Computed values

TiN(100) (clean surface), tris(cyclopentadienyl)lanthanum adsorbed on a full inhibitor layer of butanethiol (bound by BuSH → C4H9S* + ½ H2; 5.6 per nm²), 1.78 nm² cell, gas at 10 Pa / transition-state theory on rev-vdW-DF2//r2SCAN+rVV10 (remark: not checked against measurements; the reference layer relaxed to a lower form; with estimated vibrations) / log10 of the equilibrium fractional coverage of the molecular (non-dissociated) precursor state at 250 °C, ignoring its reactions: -8.6
bare W(110) slab, Si2Cl6 adsorbed on a full inhibitor layer of aniline (bound by aniline → C6H6N* + ½ H2; 2.7 per nm²), less one molecule per cell,, 1.48 nm² cell, gas at 10 Pa / transition-state theory on rev-vdW-DF2//r2SCAN+rVV10 (remark: not checked against measurements; with estimated vibrations) / log10 of the equilibrium fractional coverage of the molecular (non-dissociated) precursor state at 400 °C, ignoring its reactions: -8.7
bare cubic TaN(100), distorted, MoCl5 adsorbed, 1.54 nm² cell, gas at 10 Pa / transition-state theory on r2SCAN+rVV10 (remark: not checked against measurements; a structure isn't fully relaxed; includes a rearrangement of the surface; the ideal slab's distortion is peculiar to this cell) / log10 of the equilibrium fractional coverage of the molecular (non-dissociated) precursor state at 250 °C, ignoring its reactions: 0.0
OH-terminated amorphous HfO2 (6.7 groups/nm²) bearing Ru(dmbd)(CO)2* formed from Ru(dmbd)(CO)3 by CO elimination, H2 adsorbed, 1.19 nm² cell, gas at 10 Pa / transition-state theory on ωB97M-V//r2SCAN+rVV10 (remark: not checked against measurements; one patch of a glass that a learned potential made; the precursor's own reaction is doubtful) / log10 of the equilibrium fractional coverage of the molecular (non-dissociated) precursor state at 250 °C, ignoring its reactions: -8.1
amorphous SiO2 with 4.1 OH per nm², dicarbonyl(cyclopentadienyl)(ethyl)ruthenium adsorbed on a full inhibitor layer of bis(dimethylamino)dimethylsilane (bound by SiMe2(NMe2)2 + H* → SiC4H12N* + C2H7N; 2.1 per nm²), less one molecule per cell,, 1.45 nm² cell, gas at 10 Pa / transition-state theory on ωB97M-V//r2SCAN+rVV10 (remark: not checked against measurements; one patch of a glass that a learned potential made; the reference layer relaxed to a lower form; the slab has a lower form; with estimated vibrations) / log10 of the equilibrium fractional coverage of the molecular (non-dissociated) precursor state at 250 °C, ignoring its reactions: -6.7
bare Cu(111) slab, (cyclopentadienyl)trimethoxohafnium adsorbed on a full inhibitor layer of butanethiol (bound by BuSH → C4H9S* + ½ H2; 6.1 per nm²), less one molecule per cell,, 1.48 nm² cell, gas at 10 Pa / transition-state theory on r2SCAN+rVV10 (remark: not checked against measurements; with estimated vibrations) / log10 of the equilibrium fractional coverage of the molecular (non-dissociated) precursor state at 250 °C, ignoring its reactions: -7.3
bare Ru(0001), (1-ethyl-1,4-cyclohexadiene)(ethylbenzene)ruthenium adsorbed on a full inhibitor layer of (dimethylamino)trimethylsilane (bound by SiMe3(NMe2) → SiC5H14N* + ½ H2; 1.9 per nm²), 1.57 nm² cell, gas at 10 Pa / transition-state theory on optB88-vdW//r2SCAN+rVV10 (remark: not checked against measurements; with estimated vibrations) / log10 of the equilibrium fractional coverage of the molecular (non-dissociated) precursor state at 250 °C, ignoring its reactions: -6.9
amorphous Al2O3 with 7.2×10¹⁴ OH/cm², H2 adsorbed on a full inhibitor layer of trimethoxy(phenyl)silane (bound by SiPh(OMe)3 + H* → SiC8H11O2* + CH4O; 1.8 per nm²), 1.11 nm² cell, gas at 10 Pa / transition-state theory on optB88-vdW//r2SCAN+rVV10 (remark: r2SCAN+rVV10 missed its lab check on layers' densities and losses; one patch of a glass that a learned potential made; the slab has a lower form) / log10 of the equilibrium fractional coverage of the molecular (non-dissociated) precursor state at 250 °C, ignoring its reactions: -8.2